{"compound": "Fe3Co4Ge", "space_group": "P4/mmm", "system": "at a pressure of 2 GPa", "method": "DFT-HSE06", "volume [A^3/atom]": 11.7}
{"compound": "AgSn2", "space_group": "Fm-3m", "system": "+0.8% isotropic strain within the (111) plane", "method": "vdW-DF", "volume [A^3/atom]": 28.5}